1. C15 HfZn2 [Fd-3m], substitutional Ta impurity at the Hf site, 25% Ta doping: rev-vdW-DF2 average DOS within approximately ±0.4 eV of the Fermi level 0.870 states/eV per atom